a shorted capacitor of polar (Pca21) Hf0.5Zr0.5O2 (111) between Ru(0001) electrodes, 6 cation planes thick, ordered alloy, hcp Ru strained to fit the film, abrupt single-domain model, polarization counted from cubic fluorite, with Si in place of all the outermost cations at its top interface, polarized away from the top interface by r2SCAN+rVV10 (remark: not checked against measurements; the film became distorted at an interface) → change in the top electron barrier on going from the stoichiometric to the off-stoichiometric interface -0.12 eV
As–Sb pair (neutral atoms, isolated), lowest electronic state found, classical scattering by the repulsive part of the potential, by centre-of-mass energy by scalar-relativistic r2SCAN (remark: not checked against measurements) → transport cross-section σtr at E = 100 eV 4.75 Å², transport cross-section σtr at E = 300 eV 3.02 Å², transport cross-section σtr at E = 1000 eV 1.70 Å², transport cross-section σtr at E = 3000 eV 0.885 Å²
the gas-phase dissociative electron attachment e⁻ + SeCl(NH2) → SeCl + NH2⁻ by ωB97M-V//ωB97X-D3(BJ) (remark: not checked against measurements) → 0 K thermochemical threshold energy 1.91 eV
amorphous 2:2:1 indium-gallium-zinc oxide, Zn atom (bonded to 5 O at 1.89 to 2.22 Å), defect-free, quenched sample 6 by r²SCAN (remark: such values missed their lab check; a learned potential made the glass; the sign means little, as η is near 1) → electric quadrupole interaction constant C_Q(⁶⁷Zn) -31.5 MHz, quadrupolar asymmetry 0.94
a-HfO2 with 6.7 surface OH sites per nm², band of the O-H stretch of OH bonded to two Hf (the 3rd highest in wavenumber of 3 such; one mode per cell), 1.2 nm² cell by GGA-PBEsol (remark: not checked against measurements; one small patch, and a learned potential made the glass) → IR intensity per cell with the field normal to the surface 2.9 km/mol
a-In-Zn-O (cation ratio In:Zn = 1:3), O atom (neighbours Zn at 1.93 Å (which has 4 O), Zn at 1.94 Å (4 O), Zn at 1.97 Å (4 O), Zn at 1.97 Å (4 O); 2.82 Å from the defect) at an O vacancy (charge 0; the missing O was bonded to 1 In and 3 Zn; nearest metals Zn at 1.7 Å, In at 1.9 Å, Zn at 2.1 Å, Zn at 2.4 Å and Zn at 3.2 Å) by HSE06 ΔSCF on r2SCAN geometries (remark: not checked against measurements; a learned potential made the glass; it may ionize in a larger cell) → O 1s core-level binding energy shift relative to the O average in the defect-free film 0.04 eV
gas-phase ion-pair formation e⁻ + HfCl4(NHMe2) → HfCl3(NHMe2)⁺ + Cl⁻ + e⁻ by ωB97M-V//ωB97X-D3(BJ) (remark: not checked against measurements) → 0 K thermochemical threshold energy 7.11 eV
quartz (silicon dioxide) (P3221), F-N pair (F_i–N_O), in its lowest form at each charge by HSEsol (remark: the supercell may bias an open shell's anisotropy; not checked against measurements) → min eig(Pij), elastic dipole tensor, q = +1, EF − E_VBM = 0 (positive for expansion) 0.0 eV, middle eigenvalue of the elastic dipole tensor, charge state +1, EF at the valence band maximum (positive for lattice expansion) 1.9 eV, highest elastic dipole principal value for the defect with charge +1, Fermi level at the top of the valence band (expansion positive) 3.1 eV
Mn at the Σ9 (111)/(-1-15)[1-10] asymmetric tilt grain boundary in fcc Cu, one solute atom per 1.00 nm² by RPBE (remark: the same calculation in r2SCAN missed its lab check) → E_seg,min (from a bulk Cu substitutional site, negative if bound) -0.17 eV
aqueous [YF2(OH)(H2O)5], square antiprismatic, singlet by B3LYP-D4/C-PCM with 12 explicit outer waters → Y–F bond length (avg.) 2.239 Å, Y–O(H) bond length (avg.) 2.283 Å, average Y–OH₂ bond length 2.486 Å, number of hydrogen bonds donated to outer-sphere water molecules 9, number of H-bonds accepted by the solute from the outer waters 8
a-InGaZnO4 (cooling rate 3 K/ps), O atom (bonded to 1 In and 3 Zn; 3.79 Å from the defect) at an O vacancy (charge +2; the missing O was bonded to 1 In, 1 Ga and 2 Zn; nearest metals Zn at 2.1 Å, Zn at 2.2 Å, Ga at 2.2 Å, In at 2.3 Å and Ga at 2.9 Å) by r²SCAN (remark: not checked against measurements; a learned potential made the glass; without the cell's charged background, about 0.2 eV higher per unit of positive charge; with the core hole its sign may differ) → initial-state ΔBE(O 1s) vs. the O mean in the defect-free film 0.11 eV, initial-state ΔBE(O 1s) vs. the same atom without the defect -0.01 eV
bare Ru(0001), reaction SiH3(nBu) → C4H11Si* + H* (by C-H scission; SiH3(nBu) = butylsilane), 1.01 nm² cell by RPBE//r2SCAN+rVV10 (remark: not checked against measurements; other bonds change too) → ΔE, separated reactants → adsorbed products -0.68 eV
gas-phase reaction BHF2 → BF + HF by rev-vdW-DF2//PBE0-D3(BJ) (remark: not checked against measurements) → enthalpy of reaction at 298 K 363.8 kJ mol⁻¹
gas-phase dissociative electron attachment e⁻ + CH2=CF → CF⁻ + CH2, parent molecule: 1-fluorovinyl radical by CCSD(T)//ωB97X-D3(BJ) (remark: not checked against measurements) → 0 K thermochemical threshold energy 4.87 eV
amorphous 2:1:3 indium-gallium-zinc oxide, O atom (bonded to 2 In and 2 Zn at 2.06 to 2.37 Å), defect-free, quenched sample 2 by HSE06 on r2SCAN geometries (remark: such values missed their lab check; a learned potential made the glass) → ¹⁷O quadrupolar coupling constant C_Q 2.89 MHz
bilayer of α-In2Se3-type In2S3 (fourfold side down) sliding from AbBcA BcCaB to AbBcA CaAbC stacking, sites lettered from the bottom, anions in capitals by r2SCAN+rVV10 (remark: not checked against measurements; rough, as the gap is nearly or fully closed; a layer's own planes slip at some shifts, so it may keep its form only by symmetry; a change to the β form may be easier than sliding) → sliding barrier (out of AbBcA CaAbC stacking) 22.60 meV per unit cell, sliding barrier per area (out of AbBcA CaAbC stacking) 1.745 meV/Å², sliding barrier (out of AbBcA BcCaB stacking) 18.51 meV per unit cell